Calculated properties

When a surface Hf atom (bonded to 5 O and F, and to Cl of the adsorbate; 3.3 Å below the adsorbate-free surface's top heavy atom) beside intact adsorbed AlMe2Cl on F/a-HfO2 at 6.7 F atoms nm⁻² (coverage = 0.84/nm2) is calculated with r2SCAN+rVV10 (remark: one small patch, and a learned potential made the glass; the surface is metastable, as it has a lower form), the shortest Hf–O bond is 1.99 Å, the longest Hf–O bond length is 2.56 Å, the r(Hf-F) is 2.09 Å and the distance from surface Hf to the bonded Cl atom of the adsorbate is 2.66 Å.